Simulation summary

At the r2SCAN + one-dimensional multiphonon theory with HSE06 coupling level, an O_N-V_N pair in GaN (gallium mononitride) (spin magnetic moments of 0 and 1 μB in charge states +2 and +1, respectively, metastable in charge state +2) (remark: the pair isn't bound at some charges; such values missed their lab check badly, and real capture can be far faster) shows a direct multiphonon capture cross-section at 300 K (electron capture at charge +2) of 6.3e-14 cm².
According to r2SCAN + one-dimensional multiphonon theory with HSE06 coupling, a P_Si-H_i pair in α-quartz silicon(IV) oxide (P3221, #154) (spin magnetic moments of 1 and 0 μB in charge states -1 and -2, respectively, metastable in charge state -1) (remark: one charge is never the lowest (negative U); the pair isn't bound at some charges; the repulsion is overstated; such values missed their lab check badly, and real capture can be far faster) has a direct multiphonon capture cross-section at 300 K (electron capture at charge -1) of 3.7e-22 cm².
According to r2SCAN + one-dimensional multiphonon theory with HSE06 coupling, a V_Ga-H_i pair in monoclinic gallium sesquioxide (Ga site, CN = 4 (O), d_avg = 1.84 Å, M = 1 μB (q = -1), 0 μB (q = -2), metastable at q = -2) (remark: such values missed their lab check badly, and real capture can be far faster) has a direct multiphonon capture cross-section at 300 K (electron capture at charge -1) of 4.9e-18 cm².
At the HISS + one-dimensional multiphonon theory with HSE06 coupling level, Li_Al in alpha-aluminum(III) oxide (R-3c, #167) (μ_tot(q = +1) = 1 μB, μ_tot(q = 0) = 0 μB) (remark: such values missed their lab check badly, and real capture can be far faster) shows a direct multiphonon capture cross-section at 300 K (hole capture at charge 0) of 2.3e-15 cm².
At the DD-r2SCAN + one-dimensional multiphonon theory with HSE06 coupling level, vanadium (V, which isn't a vacancy) on Ga's site in zinc-blende GaSb (F-43m) (net spin 2 μB at charge 0 and 3 μB at charge -1) (remark: other routes probably dominate; such values missed their lab check badly, and real capture can be far faster) shows a direct multiphonon capture cross-section at 300 K (hole capture at charge -1) of 3.3e-20 cm².
At the HSE06 + one-dimensional multiphonon theory level, Pt_Zr in m-zirconium(IV) oxide (spin magnetic moments of 1 and 0 μB in charge states -1 and -2, respectively, metastable in charge state -1) (remark: one charge is never the lowest (negative U); the host also self-traps holes; from an extrapolated curve; other routes probably dominate; such values missed their lab check badly, and real capture can be far faster) shows a direct multiphonon capture cross-section at 300 K (hole capture at charge -2) of 1.6e-19 cm², a direct multiphonon capture cross-section at 150 K (hole capture at charge -2) of 5.1e-20 cm², a direct multiphonon capture cross-section at 450 K (hole capture at charge -2) of 5.9e-19 cm², a direct multiphonon capture coefficient at 300 K (hole capture at charge -2) of 1e-12 cm³/s and an activation energy of the capture cross-section near 300 K (hole capture at charge -2) of 0.07 eV.
At the HSE06 + one-dimensional multiphonon theory level, a N_C-V_C pair in diamond (carbon) (μ_tot(q = +1) = 0 μB, μ_tot(q = 0) = 1 μB) (remark: may be a broken-symmetry spin state; other routes probably dominate; such values missed their lab check badly, and real capture can be far faster) shows a direct multiphonon capture cross-section at 300 K (hole capture at charge 0) of 1.1e-20 cm², a direct multiphonon capture cross-section at 150 K (hole capture at charge 0) of 1.2e-20 cm², a direct multiphonon capture cross-section at 450 K (hole capture at charge 0) of 1.6e-20 cm², a direct multiphonon capture coefficient at 300 K (hole capture at charge 0) of 1.6e-13 cm³/s and an activation energy of the capture cross-section near 300 K (hole capture at charge 0) of 0.01 eV.
At the r2SCAN + one-dimensional multiphonon theory with HSE06 coupling level, N_O in hafnon (hafnium(IV) silicate) (μ_tot(q = 0) = 1 μB, μ_tot(q = -1) = 0 μB) (remark: from an extrapolated curve; other routes probably dominate; near or past the s-wave limit, so it only shows fast capture; such values missed their lab check badly, and real capture can be far faster) shows a direct multiphonon capture cross-section at 300 K (hole capture at charge -1) of 2e-14 cm².
According to DD-r2SCAN + one-dimensional multiphonon theory with HSE06 coupling, H_i in hexagonal boron nitride (μ_tot(q = +1) = 0 μB, μ_tot(q = 0) = 1 μB) (remark: one charge is never the lowest (negative U); the carrier changes its orbital on the way; such values missed their lab check badly, and real capture can be far faster) has a direct multiphonon capture cross-section at 300 K (hole capture at charge 0) of 3.8e-19 cm².
At the r2SCAN + one-dimensional multiphonon theory with HSE06 coupling level, V_Si in zircon-type ZrSiO4 (spin magnetic moments of 0 and 1 μB in charge states -2 and -3, respectively, metastable in charge state -3) (remark: one charge is never the lowest (negative U); the repulsion is overstated; such values missed their lab check badly, and real capture can be far faster) shows a direct multiphonon capture cross-section at 300 K (electron capture at charge -2) of 4.4e-23 cm².
According to HISS + one-dimensional multiphonon theory with HSE06 coupling, a vacancy of Ge in rutile GeO2 (P42/mnm) (net spin 1 μB at charge -3 and 0 μB at charge -4) (remark: from an extrapolated curve; other routes probably dominate; such values missed their lab check badly, and real capture can be far faster) has a direct multiphonon capture cross-section at 300 K (hole capture at charge -4) of 2.1e-15 cm².
At the HISS + one-dimensional multiphonon theory with HSE06 coupling level, B_Si in sinoite (disilicon dinitride oxide) (μ_tot(q = 0) = 1 μB, μ_tot(q = -1) = 0 μB) (remark: from an extrapolated curve; near or past the s-wave limit, so it only shows fast capture; depends on where the coupling is taken; such values missed their lab check badly, and real capture can be far faster) shows a direct multiphonon capture cross-section at 300 K (hole capture at charge -1) of 2.6e-12 cm².